Q: What does TASK on r2SCAN geometries give for 4H-SiC (P63mc) at a substitutional Al doping level of 7.6×10²⁰/cm³ (1.56% of Si lattice sites) (periodic array of neutral dopants, site beside 4 C (hexagonal), at the undoped r2SCAN lattice, site symmetry 3m, no spin-orbit coupling) (remark: not checked against measurements; another form is close in energy, and other methods may prefer it)?
A: The Fermi velocity relative to that of the undoped band, corrected for supercell zone folding is 0.94, the spectral weight of the band crossing EF after unfolding is 85 %, the fraction of the band's weight on aluminum at the Fermi surface is 1.9 % and the Fermi-surface band character from the original atom on the dopant site, before substitution is 0.4 %.

Q: What does TASK on r2SCAN geometries give for β-Ga2O3 (C2/m) with In on 2.5% of the Ga sites (9.5×10²⁰ cm⁻³) (periodic array of neutral dopants, site beside 6 O, at the undoped r2SCAN lattice, no spin-orbit coupling) (remark: not checked against measurements)?
A: The relative conduction band velocity at EF assuming one electron per dopant (doped over undoped, with the dopant-array band-folding correction) is 1, the unfolded conduction-band spectral weight at the Fermi level expected for one electron per dopant is 99 %, the In-projected weight of the conduction band at the EF expected for one electron per dopant is 1.7 % and the contribution of the replaced host atom to the conduction band before doping, at the Fermi level for one electron per dopant is 1.3 %.

Q: What does HSE06 on r2SCAN geometries give for Si3Ge (P-4m2) doped with aluminum to 3.8×10²⁰ cm⁻³ (3.12% of the germanium sites) (ordered alloy, periodic array of neutral dopants, at the undoped r2SCAN lattice, no spin-orbit coupling) (remark: not checked against measurements)?
A: The Fermi velocity relative to that of the undoped band, corrected for supercell zone folding is 0.98, the spectral weight of the band crossing EF after unfolding is 92 %, the fraction of the band's weight on aluminum at the Fermi surface is 2.3 % and the Fermi-surface band character from the original atom on the dopant site, before substitution is 1.1 %.

Q: What does TASK on r2SCAN geometries give for Si3Ge (P-4m2) doped with carbon to 2.5×10²⁰ cm⁻³ (0.694% of the silicon sites) (ordered alloy, periodic array of neutral dopants, site beside 4 Si, at the undoped r2SCAN lattice, site symmetry -42m, no spin-orbit coupling) (remark: not checked against measurements; another form is close in energy, and other methods may prefer it)?
A: The relative conduction band velocity at EF assuming one electron per dopant (doped over undoped, with the dopant-array band-folding correction) is 1.01, the unfolded conduction-band spectral weight at the Fermi level expected for one electron per dopant is 98 %, the C-projected weight of the conduction band at the EF expected for one electron per dopant is 0.0 % and the contribution of the replaced host atom to the conduction band before doping, at the Fermi level for one electron per dopant is 0.2 %.

Q: What does TASK on r2SCAN geometries give for Sb-doped SiGe (F-43m, 7.3×10²⁰ cm⁻³, 3.12% of Si sites substituted) (ordered alloy, periodic array of neutral dopants, at the undoped r2SCAN lattice, no spin-orbit coupling) (remark: not checked against measurements)?
A: The Fermi velocity relative to that of the undoped band, corrected for supercell zone folding is 0.98, the spectral weight of the band crossing EF after unfolding is 90 %, the fraction of the band's weight on antimony at the Fermi surface is 5.8 % and the Fermi-surface band character from the original atom on the dopant site, before substitution is 1.5 %.

Q: What does r2SCAN give for SnO2 (P42/mnm) doped on the Sn site at an atomic ratio Ti/(Ti + Sn) = 2.08% (5.7×10²⁰ cm⁻³) (periodic array of neutral dopants, at the undoped r2SCAN lattice, no spin-orbit coupling) (remark: not checked against measurements)?
A: The relative conduction band velocity at EF assuming one electron per dopant (doped over undoped, with the dopant-array band-folding correction) is 0.97, the unfolded conduction-band spectral weight at the Fermi level expected for one electron per dopant is 96 %, the Ti-projected weight of the conduction band at the EF expected for one electron per dopant is 0.9 % and the contribution of the replaced host atom to the conduction band before doping, at the Fermi level for one electron per dopant is 1.1 %.

Task: estimate the r2SCAN result for In2O3 (space group Ia-3) with 6.25% of the In atoms replaced by Ge (1.9×10²¹ cm⁻³) (periodic array of neutral dopants, site beside 6 O, at the undoped r2SCAN lattice, site symmetry -3, no spin-orbit coupling) (remark: not checked against measurements; another form is close in energy, and other methods may prefer it).
Answer: Fermi velocity relative to that of the undoped band, corrected for supercell zone folding 1, spectral weight of the band crossing EF after unfolding 95 %, fraction of the band's weight on germanium at the Fermi surface 3.4 % and Fermi-surface band character from the original atom on the dopant site, before substitution 3.5 %

Task: estimate the HSE06 on r2SCAN geometries result for SnO2 (P42/mnm) with P on 6.25% of the Sn sites (1.7×10²¹ cm⁻³) (periodic array of neutral dopants, at the undoped r2SCAN lattice, no spin-orbit coupling) (remark: not checked against measurements).
Answer: Fermi velocity relative to that of the undoped band, corrected for supercell zone folding 1.03, spectral weight of the band crossing EF after unfolding 94 %, fraction of the band's weight on phosphorus at the Fermi surface 3.3 % and Fermi-surface band character from the original atom on the dopant site, before substitution 3.3 %

Q: What does TASK on r2SCAN+rVV10 geometries give for 2H-WSe2 (P63/mmc) with As on 6.25% of the Se sites (2.0×10²¹ cm⁻³) (bulk layered crystal, periodic array of neutral dopants, at the undoped r2SCAN+rVV10 lattice, no spin-orbit coupling) (remark: not checked against measurements)?
A: The Fermi velocity relative to that of the undoped band, corrected for supercell zone folding is 1.03, the spectral weight of the band crossing EF after unfolding is 85 %, the fraction of the band's weight on arsenic at the Fermi surface is 6.8 % and the Fermi-surface band character from the original atom on the dopant site, before substitution is 1.5 %.

Task: estimate the LAK on r2SCAN geometries result for arsenic-doped germanium (Fd-3m) with a substitutional dopant concentration of 3.4×10²⁰ cm⁻³ (0.781 at.%) (periodic array of neutral dopants, at the undoped r2SCAN lattice, no spin-orbit coupling, conduction band edge taken at L) (remark: not checked against measurements).
Answer: Fermi velocity relative to that of the undoped band, corrected for supercell zone folding 1.01, spectral weight of the band crossing EF after unfolding 96 %, fraction of the band's weight on arsenic at the Fermi surface 5.6 % and Fermi-surface band character from the original atom on the dopant site, before substitution 0.8 %

Q: What does HSE06 on r2SCAN geometries give for beta-Ga2O3 (C2/m) containing 1.6×10²¹ thallium atoms per cubic centimeter in place of 4.17% of its gallium atoms (periodic array of neutral dopants, site beside 6 O, at the undoped r2SCAN lattice, site symmetry m, no spin-orbit coupling) (remark: not checked against measurements)?
A: The relative conduction band velocity at EF assuming one electron per dopant (doped over undoped, with the dopant-array band-folding correction) is 0.91, the unfolded conduction-band spectral weight at the Fermi level expected for one electron per dopant is 74 %, the Tl-projected weight of the conduction band at the EF expected for one electron per dopant is 21 % and the contribution of the replaced host atom to the conduction band before doping, at the Fermi level for one electron per dopant is 2.1 %.

Q: What does HSE06 on r2SCAN geometries give for S-doped InAs (F-43m, 6.6×10²⁰ cm⁻³, 3.7% of As sites substituted) (periodic array of neutral dopants, at the undoped r2SCAN+rVV10 lattice, no spin-orbit coupling) (remark: not checked against measurements)?
A: The Fermi velocity relative to that of the undoped band, corrected for supercell zone folding is 0.98, the spectral weight of the band crossing EF after unfolding is 90 %, the fraction of the band's weight on sulfur at the Fermi surface is 2.8 % and the Fermi-surface band character from the original atom on the dopant site, before substitution is 1.5 %.